DFT results

[MACE-MPA-0 (machine-learned potential)] ordered ZnS₀.₅Te₀.₅ (R3m, no. 160) (remark: without LO-TO splitting): maximum zone-center phonon frequency (no LO-TO splitting) = 260 cm-1
[RPBE] zeta′-SnAu₅, uniaxial strain ε = -1% along [11-20]: N(E) within ~0.2 eV of EF = 0.278 states/eV per atom
[PET-OMAD-S (machine-learned potential)] HfTiCN (Cm, no. 8) (remark: without LO-TO splitting): maximum zone-center phonon frequency (no LO-TO splitting) = 708 cm-1
[DFT (PBE)] Fe3AlO6 (R3), -1.6% uniaxial strain along [0001] (remark: doubtful): hole effective mass (harmonic mean over directions) = 1.418 m_0